First-principles data

* gas-phase dissociation ScPhCl2⁺ (rearranged) → ScCl2 + Ph⁺: ωB97M-V//ωB97X-D3(BJ) (remark: not checked against measurements; unsure, as CCSD(T) disagrees) fragmentation energy at 0 K 3.44 eV
* gas-phase dissociation ScPhCl2⁻ (rearranged) → ScPhCl⁻ (rearranged) + Cl: ωB97M-V//ωB97X-D3(BJ) (remark: not checked against measurements; spin-contaminated) fragmentation energy at 0 K 5.72 eV
* gas-phase dissociation CoCp(CO)(NMe3)⁻ (in loosely held pieces) → CoCp(CO)⁻ + NMe3: ωB97M-V//ωB97X-D3(BJ) (remark: not checked against measurements; spin-contaminated) fragmentation energy at 0 K 0.25 eV
* the gas-phase dissociation CoCp(chd)⁺ → CoCp⁺ + chd, chd: 1,3-cyclohexadiene: ωB97M-V//ωB97X-D3(BJ) (remark: not checked against measurements; the double hybrid and the other functionals disagree) fragmentation energy at 0 K 2.71 eV
* gas-phase dissociation MnCp(CO)(PH3)⁻ → Mn(CO)(PH3) + Cp⁻: ωB97M-V//ωB97X-D3(BJ) (remark: not checked against measurements) fragmentation energy at 0 K 2.55 eV
* the gas-phase dissociation CoCp(thf)⁻ (in loosely held pieces) → Co(thf) + Cp⁻, thf: tetrahydrofuran: ωB97M-V//ωB97X-D3(BJ) (remark: not checked against measurements; the ion is at best metastable; a dipole-bound anion wouldn't show in this basis) fragmentation energy at 0 K 1.32 eV
* gas-phase dissociation MgCp(SiH3)⁻ → MgCp⁻ + SiH3: ωB97M-V//ωB97X-D3(BJ) (remark: not checked against measurements) fragmentation energy at 0 K 1.79 eV
* the gas-phase dissociation La(NHMe)3⁺ (rearranged) → La(NHMe)2⁺ (rearranged) + NHMe: ωB97M-V//ωB97X-D3(BJ) (remark: not checked against measurements) fragmentation energy at 0 K 1.37 eV
* gas-phase dissociation PtCpMe3⁺ → PtCpMe2 + CH3⁺: ωB97M-V//ωB97X-D3(BJ) (remark: not checked against measurements) fragmentation energy at 0 K 4.22 eV
* gas-phase dissociation NiF(dmap)⁺ → NiF + dmap⁺ (rearranged), dmap: 1-dimethylamino-2-propoxo: ωB97M-V//ωB97X-D3(BJ) (remark: not checked against measurements) fragmentation energy at 0 K 0.38 eV
* gas-phase dissociation SbH(NEtMe)2⁻ → SbH(NEtMe)⁻ + NEtMe: ωB97M-V//ωB97X-D3(BJ) (remark: not checked against measurements; the ion is at best metastable) fragmentation energy at 0 K 0.96 eV
* gas-phase dissociation PMe2(NEtMe)⁺ → PMe2⁺ + NEtMe: ωB97M-V//ωB97X-D3(BJ) (remark: not checked against measurements) fragmentation energy at 0 K 3.61 eV
* gas-phase dissociation SeCl(NEt2)⁺ → Se(NEt2)⁺ + Cl: ωB97M-V//ωB97X-D3(BJ) (remark: not checked against measurements; the ion is at best metastable) fragmentation energy at 0 K 2.12 eV
* gas-phase dissociation V(NtBu)F3⁻ → V(NtBu)F2⁻ + F: ωB97M-V//ωB97X-D3(BJ) (remark: not checked against measurements) fragmentation energy at 0 K 5.26 eV
* isolated InCl₂(NiPr₂)⁺ dissociating to InCl₂ and NiPr₂⁺ in a rearranged form: ωB97M-V//ωB97X-D3(BJ) (remark: not checked against measurements; the ion is at best metastable) fragmentation energy at 0 K -0.54 eV
* the gas-phase dissociation V(NtBu)I3⁺ → V(NtBu)I2⁺ + I: ωB97M-V//ωB97X-D3(BJ) (remark: not checked against measurements; includes a large, rough spin-orbit shift) fragmentation energy at 0 K 1.43 eV
* gas-phase dissociation P(OH)(OiPr)2⁺ → P(OiPr)2 + OH⁺: ωB97M-V//ωB97X-D3(BJ) (remark: not checked against measurements) fragmentation energy at 0 K 9.49 eV
* gas-phase dissociation BCpMe2⁻ → BMe2⁻ + Cp: ωB97M-V//ωB97X-D3(BJ) (remark: not checked against measurements) fragmentation energy at 0 K 3.67 eV
* gas-phase dissociation GeF(hmds)⁻ → GeF⁻ + hmds, hmds: bis(trimethylsilyl)amido: ωB97M-V//ωB97X-D3(BJ) (remark: not checked against measurements) fragmentation energy at 0 K 3.78 eV
* gas-phase dissociation YCp2H⁺ (rearranged) → YCp2⁺ + H: ωB97M-V//ωB97X-D3(BJ) (remark: not checked against measurements) fragmentation energy at 0 K 0.89 eV